| compound | symmetry | system | method | result |
|---|---|---|---|---|
| Fe$_3$Ti$_3$N | Fd-3m | (100) slab | r²SCAN | E$_{surf}$ 2.9 J m⁻² |
| Ta$_2$FeMnBa$_4$O$_{12}$ | P4$_2$/mmc | - | HSE | calculated E$_g$ 2.3 eV |